Calculated properties

r²SCAN gives RhOsGeP₇ (#1) a net spin moment of 0.00 μ_B/atom.
HSE06 gives CdAgLuTe₃ (#160) a calculated energy gap of 1.68 eV.
r²SCAN+rVV10 gives LiF·3H₂O (#182) a mean atomic volume of 8.1 Å³/atom.
r²SCAN gives diterbium trisulfide (#63) a mean atomic volume of 23.1 Å³/atom.
r²SCAN predicts that Ca3Er4Rh2Po2 (Imm2) (element: F) has a magnitude of the volume change per added F atom of 3.3 Å^3.
HSE06 gives ordered Na₀.₅Li₀.₅LuO₂ (#66) a ΔH_f of -2.92 eV/atom.
r²SCAN+rVV10 predicts that MoSeBr₃ (#12) has a ρ of 5.24 g/cm³, an E_hull (compound itself excluded from the hull) of 31 meV/atom and a cohesion energy of 3.23 eV/atom.
r²SCAN+U (U by linear response) predicts that Cs2MgMnF6 (P4/mmm) (element: Mn) has an E_g (r2SCAN with its own linear-response U, no V) of 6.52 eV.
r²SCAN+rVV10 predicts that LiBaFeSe3 (C2/m) has a largest atom-resolved magnetic moment of 3.38 Bohr magnetons, a magnetic polarization J of 0.00 T and an energy of the lowest non-ferromagnetic order relative to the ferromagnetic state of -240.6 meV per magnetic atom.
Experimentally, Ba2DySbO6 (Fm-3m) has a density of 7.259 g/cm³ (cubic). PBE predicts that Ba2DySbO6 (Fm-3m) has a ρ of 7.06 g/cm³ and an E_hull (compound itself excluded from the hull) of -97 meV/atom.
PBE predicts that Sr₃SeCl₄ (#166) has a ΔH_f of -2.40 eV/atom.
PBE gives GdMg4 (R-3m) a ΔH_f of -0.03 eV/atom.
HSE06 gives KAl₂B₂O₆F (#155) a mean atomic volume of 14.9 Å³/atom.
r²SCAN gives TaNbSi (Fmmm) a ΔH_f of -0.62 eV/atom.
HSE06 gives AuCs₂Cl (#123) a calculated direct band gap of 1.89 eV.
r²SCAN gives Ta₆Zr₂C₇ (#225) a ρ of 12.29 g/cm³, an E_hull (compound itself excluded from the hull) of 50 meV/atom, a cohesion energy of 8.26 eV/atom and a DOS at E_F of 0.30 per eV per atom.